First-principles data

Q: What does r2SCAN+rVV10 give for a free-standing (110) film of 8 cation layers cut from monoclinic (P21/c) Hf0.5Zr0.5O2 (Hf and Zr in alternate planes, with 4 H2O taken up on each face per 38 Å² cell) (remark: not checked against measurements; some molecules are loosely bound and turn easily; sensitive to the arrangement of H)?
A: The effective coordination number in cation layer 7 (counted from the face with the higher vacuum level) is 6.8 and the effective coordination number in cation layer 8 (counted from the face with the higher vacuum level) is 6.6.